DFT results

crystal, space group, system, method, result
NiCu, C2/m, "(001) surface, 15.4 Å film", LDA, mean density of states in a window of roughly ±0.2 eV centred on EF 1.150 states/eV per atom; spin polarization P close to the Fermi level -28.72 %; largest single-site spin moment (m_max) 0.230 Bohr magnetons
CrRh₈ (110) surface, I4/mmm, slab thickness = 11.3 Å, HSE06, mean density of states in a window of roughly ±0.2 eV centred on EF 0.825 states/eV per atom
V₅Pt₄Ni, P4/mmm, -, r²SCAN, mean density of states in a window of roughly ±0.2 eV centred on EF 0.782 states/eV per atom
Al (aluminum), R3̄m, -, PBEsol, mean density of states in a window of roughly ±0.2 eV centred on EF 0.414 states/eV per atom; average vF 12.46 10⁵ m/s